{"compound": "diamond-cubic Ge", "space_group": "Fd3̄m, cubic", "system": "Mg(Ge) defect, lowest-energy configuration for each charge state", "method": "r²SCAN", "lowest principal value of the defect elastic dipole, q = -1, Fermi energy at the valence-band maximum (expansion positive) [eV]": 0.3, "elastic dipole P_mid (intermediate eigenvalue, positive for outward expansion of the crystal), charge -1, E_F = VBM [eV]": 7.2, "largest eigenvalue of the defect force-dipole tensor at charge -1, with the Fermi level at the valence band edge (positive when the defect expands the lattice) [eV]": 7.2}
{"compound": "4H-SiC", "space_group": "P63mc", "system": "Ta on Si's site, in its lowest form at each charge", "method": "r²SCAN", "remark": "not checked against measurements", "lowest principal value of the defect elastic dipole, q = +1, Fermi energy at the valence-band maximum (expansion positive) [eV]": 4.0, "elastic dipole P_mid (intermediate eigenvalue, positive for outward expansion of the crystal), charge +1, E_F = VBM [eV]": 13.6, "largest eigenvalue of the defect force-dipole tensor at charge +1, with the Fermi level at the valence band edge (positive when the defect expands the lattice) [eV]": 13.6}
{"compound": "α-quartz SiO2", "space_group": "P3221", "system": "Cu on Si's site, in its lowest form at each charge", "method": "DD-r2SCAN", "remark": "the supercell may bias an open shell's anisotropy; not checked against measurements", "lowest principal value of the defect elastic dipole, q = -1, Fermi energy at the valence-band maximum (expansion positive) [eV]": 0.1, "elastic dipole P_mid (intermediate eigenvalue, positive for outward expansion of the crystal), charge -1, E_F = VBM [eV]": 0.8, "largest eigenvalue of the defect force-dipole tensor at charge -1, with the Fermi level at the valence band edge (positive when the defect expands the lattice) [eV]": 4.3}
{"compound": "wurtzite AlN", "space_group": "P6₃mc, hexagonal", "system": "O(N)-Ga(Al) associate, lowest-energy configuration for each charge state", "method": "DD-r2SCAN", "remark": "not checked against measurements", "lowest principal value of the defect elastic dipole, q = -1, Fermi energy at the valence-band maximum (expansion positive) [eV]": 2.6, "elastic dipole P_mid (intermediate eigenvalue, positive for outward expansion of the crystal), charge -1, E_F = VBM [eV]": 8.7, "largest eigenvalue of the defect force-dipole tensor at charge -1, with the Fermi level at the valence band edge (positive when the defect expands the lattice) [eV]": 15.9}
{"compound": "sapphire (Al₂O₃)", "system": "Li(Al) defect, lowest-energy configuration for each charge state", "method": "HSEsol", "remark": "not checked against measurements", "lowest principal value of the defect elastic dipole, q = -2, Fermi energy at the valence-band maximum (expansion positive) [eV]": -4.0, "elastic dipole P_mid (intermediate eigenvalue, positive for outward expansion of the crystal), charge -2, E_F = VBM [eV]": 12.6, "largest eigenvalue of the defect force-dipole tensor at charge -2, with the Fermi level at the valence band edge (positive when the defect expands the lattice) [eV]": 12.6}
{"compound": "C", "space_group": "Fd-3m", "system": "Li on C's site, in its lowest form at each charge", "method": "HSE", "remark": "the spin is unsure", "algebraically smallest eigenvalue of P_ij, the elastic dipole tensor, in the 0 charge state (positive if the crystal expands) [eV]": 14.1, "middle principal value of the elastic dipole tensor P_ij at q = 0 (positive = expands the crystal) [eV]": 16.9, "maximum eigenvalue of the elastic dipole tensor P_ij for q = 0 (positive = expansive) [eV]": 19.1}
{"compound": "c-BN", "system": "V(B)-Ga(B) associate, at the energy minimum of the migration path", "method": "HSE", "remark": "not checked against measurements", "lowest principal value of the defect elastic dipole, q = -3, Fermi energy at the valence-band maximum (expansion positive) [eV]": 24.4, "elastic dipole P_mid (intermediate eigenvalue, positive for outward expansion of the crystal), charge -3, E_F = VBM [eV]": 35.9, "largest eigenvalue of the defect force-dipole tensor at charge -3, with the Fermi level at the valence band edge (positive when the defect expands the lattice) [eV]": 40.0}
{"compound": "hexagonal La₂O₃", "space_group": "P3̄m1, trigonal", "system": "Hf(La) defect, lowest-energy configuration for each charge state", "method": "DD-r2SCAN", "remark": "not checked against measurements", "lowest principal value of the defect elastic dipole, q = +1, Fermi energy at the valence-band maximum (expansion positive) [eV]": -7.6, "elastic dipole P_mid (intermediate eigenvalue, positive for outward expansion of the crystal), charge +1, E_F = VBM [eV]": -7.6, "largest eigenvalue of the defect force-dipole tensor at charge +1, with the Fermi level at the valence band edge (positive when the defect expands the lattice) [eV]": 2.0}
{"compound": "indium gallium zinc oxide InGaZnO₄", "space_group": "P2/m, monoclinic", "system": "Oᵢ-Al(Zn) associate, cation-ordered structure, lowest-energy configuration for each charge state", "method": "DD-r2SCAN", "remark": "not checked against measurements", "lowest principal value of the defect elastic dipole, q = +1, Fermi energy at the valence-band maximum (expansion positive) [eV]": 5.8, "elastic dipole P_mid (intermediate eigenvalue, positive for outward expansion of the crystal), charge +1, E_F = VBM [eV]": 7.6, "largest eigenvalue of the defect force-dipole tensor at charge +1, with the Fermi level at the valence band edge (positive when the defect expands the lattice) [eV]": 16.1}
{"compound": "L12 Al₃Sc", "system": "Sb(Al) defect", "method": "RPBE", "remark": "not checked against measurements", "minimum principal component of the elastic dipole tensor (positive = expansive) [eV]": 4.8, "P_2, elastic dipole tensor eigenvalue with P_1 ≤ P_2 ≤ P_3 (positive for expansion) [eV]": 4.8, "largest principal value of the elastic dipole tensor (positive for lattice expansion) [eV]": 4.9}
{"compound": "m-ZrO₂", "system": "Hᵢ-Mg(Zr) associate, lowest-energy configuration for each charge state", "method": "DD-r2SCAN", "remark": "not checked against measurements", "lowest principal value of the defect elastic dipole, q = -1, Fermi energy at the valence-band maximum (expansion positive) [eV]": -3.5, "elastic dipole P_mid (intermediate eigenvalue, positive for outward expansion of the crystal), charge -1, E_F = VBM [eV]": -0.6, "largest eigenvalue of the defect force-dipole tensor at charge -1, with the Fermi level at the valence band edge (positive when the defect expands the lattice) [eV]": 5.0}
{"compound": "MnP-type NiSi", "system": "Sb(Ni) defect", "method": "GGA-PBEsol", "remark": "not checked against measurements", "minimum principal component of the elastic dipole tensor (positive = expansive) [eV]": 15.8, "P_2, elastic dipole tensor eigenvalue with P_1 ≤ P_2 ≤ P_3 (positive for expansion) [eV]": 21.6, "largest principal value of the elastic dipole tensor (positive for lattice expansion) [eV]": 24.8}
{"compound": "bixbyite In2O3", "space_group": "Ia-3", "system": "Si on In's site next to interstitial O, in its lowest form at each charge", "method": "DD-r2SCAN", "remark": "the supercell may bias an open shell's anisotropy; not checked against measurements", "lowest principal value of the defect elastic dipole, q = +2, Fermi energy at the valence-band maximum (expansion positive) [eV]": -10.6, "elastic dipole P_mid (intermediate eigenvalue, positive for outward expansion of the crystal), charge +2, E_F = VBM [eV]": -4.1, "largest eigenvalue of the defect force-dipole tensor at charge +2, with the Fermi level at the valence band edge (positive when the defect expands the lattice) [eV]": 4.2}
{"compound": "wurtzite GaN", "system": "Nᵢ-P(N) associate, lowest-energy configuration for each charge state", "method": "DD-r2SCAN", "remark": "not checked against measurements", "lowest principal value of the defect elastic dipole, q = -1, Fermi energy at the valence-band maximum (expansion positive) [eV]": 27.8, "elastic dipole P_mid (intermediate eigenvalue, positive for outward expansion of the crystal), charge -1, E_F = VBM [eV]": 28.7, "largest eigenvalue of the defect force-dipole tensor at charge -1, with the Fermi level at the valence band edge (positive when the defect expands the lattice) [eV]": 31.1}
{"compound": "cubic BAs", "space_group": "F-43m", "system": "C on As's site next to interstitial H, in its lowest form at each charge", "method": "HSE", "remark": "not checked against measurements", "algebraically smallest eigenvalue of P_ij, the elastic dipole tensor, in the 0 charge state (positive if the crystal expands) [eV]": -12.1, "middle principal value of the elastic dipole tensor P_ij at q = 0 (positive = expands the crystal) [eV]": -12.1, "maximum eigenvalue of the elastic dipole tensor P_ij for q = 0 (positive = expansive) [eV]": 1.1}
{"compound": "ZB GaAs", "system": "V(As)-N(As) associate, at the energy minimum of the migration path", "method": "GGA-PBEsol", "remark": "a rival form or path lies close; the same calculation in r2SCAN missed its lab check", "lowest principal value of the defect elastic dipole, q = +1, Fermi energy at the valence-band maximum (expansion positive) [eV]": -23.1, "elastic dipole P_mid (intermediate eigenvalue, positive for outward expansion of the crystal), charge +1, E_F = VBM [eV]": -15.4, "largest eigenvalue of the defect force-dipole tensor at charge +1, with the Fermi level at the valence band edge (positive when the defect expands the lattice) [eV]": -9.9}